Simulation summary

With r²SCAN, we obtain for MgAg3Al2 [P4/mmm, No. 123] an unscreened intraband plasma energy of 6.82 eV, a lowest bare plasma energy over all polarisations of 6.25 eV, a ħω of the lowest plasmon of 11.83 eV, a localized surface plasmon resonance quality factor −ε_1/ε_2 at 633 nm of 0.63, a solar-weighted absorptance of an optically thick sample of 26 % and a fraction of daylight transmitted by a 10-nm-thick film of 16 %.

Calculations on Sc4BBi2 [I4/mmm, No. 139] with r²SCAN yield an unscreened intraband plasma energy of 2.20 eV, a lowest bare plasma energy over all polarisations of 2.00 eV, a ħω of the lowest plasmon of 14.65 eV, a solar-weighted absorptance of an optically thick sample of 55 %, a fraction of daylight transmitted by a 10-nm-thick film of 34 % and a hyperbolic bandwidth of 0.00 eV.

With r²SCAN, we obtain for Cu5Zn2Ga2 [C2/m] an unscreened intraband plasma energy of 7.13 eV, a lowest bare plasma energy over all polarisations of 6.18 eV, a ħω of the lowest plasmon of 14.27 eV, a localized surface plasmon resonance quality factor −ε_1/ε_2 at 633 nm of 1.2, a solar-weighted absorptance of an optically thick sample of 25 % and a fraction of daylight transmitted by a 10-nm-thick film of 33 %.

With r²SCAN, we obtain for Zr3Pt4Zn2 [C2/m, No. 12] an unscreened intraband plasma energy of 3.05 eV, a lowest bare plasma energy over all polarisations of 2.70 eV, a ħω of the lowest plasmon of 13.34 eV, a solar-weighted absorptance of an optically thick sample of 45 %, a fraction of daylight transmitted by a 10-nm-thick film of 28 % and a hyperbolic bandwidth of 0.00 eV.

Calculations on Pd8AsP2 [C2/m, No. 12] with r²SCAN yield an unscreened intraband plasma energy of 3.91 eV, a lowest bare plasma energy over all polarisations of 3.09 eV, a ħω of the lowest plasmon of 17.05 eV, a localized surface plasmon resonance quality factor −ε_1/ε_2 at 633 nm of 0.17, a solar-weighted absorptance of an optically thick sample of 43 % and a fraction of daylight transmitted by a 10-nm-thick film of 28 %.

With r²SCAN, we obtain for SrZnSi [P-6m2] an unscreened intraband plasma energy of 2.82 eV, a lowest bare plasma energy over all polarisations of 1.90 eV, a ħω of the lowest plasmon of 12.03 eV, a solar-weighted absorptance of an optically thick sample of 58 %, a fraction of daylight transmitted by a 10-nm-thick film of 36 % and a hyperbolic bandwidth of 0.00 eV.

With r²SCAN, we obtain for ScNi4Ga2Al [R-3m, No. 166] an unscreened intraband plasma energy of 5.55 eV, a lowest bare plasma energy over all polarisations of 5.16 eV, a ħω of the lowest plasmon of 16.14 eV, a localized surface plasmon resonance quality factor −ε_1/ε_2 at 633 nm of 0.03, a solar-weighted absorptance of an optically thick sample of 42 % and a fraction of daylight transmitted by a 10-nm-thick film of 31 %.

With r²SCAN, we obtain for MgCu4Si2 [R-3m, No. 166] an unscreened intraband plasma energy of 7.01 eV, a lowest bare plasma energy over all polarisations of 6.51 eV, a ħω of the lowest plasmon of 16.35 eV, a localized surface plasmon resonance quality factor −ε_1/ε_2 at 633 nm of 0.05, a solar-weighted absorptance of an optically thick sample of 36 % and a fraction of daylight transmitted by a 10-nm-thick film of 25 %.